Computed values

r²SCAN+rVV10 with HSE06 band edges predicts that AgScO$_{2}$(01$\bar{1}$2) [R$\bar{3}$m] grown on SnO$_{2}$(110) [P4$_{2}$/mnm] has a valence offset (film less substrate) of 0.96 eV and a conduction offset (film less substrate) of 1.63 eV.
r²SCAN+rVV10 with HSE06 band edges predicts that Ga$_{3}$PO$_{7}$(11$\bar{2}$0) [R3m] grown on SiC(100) [F$\bar{4}$3m] has a valence offset (film less substrate) of -2.67 eV and a conduction offset (film less substrate) of 0.58 eV.
r²SCAN+rVV10 with HSE06 band edges predicts that Pmc21 InGaN2(100) [wurtzite (11-20)] on P-3m1 Mg3Nb6O11(0001) has a valence offset (film less substrate) of -1.35 eV and a conduction offset (film less substrate) of -0.93 eV.
r²SCAN+rVV10 with HSE06 band edges gives Fm-3m Mg2Ge(110) on P213 RuSi(110) a valence offset (film less substrate) of -0.37 eV and a conduction offset (film less substrate) of -0.65 eV.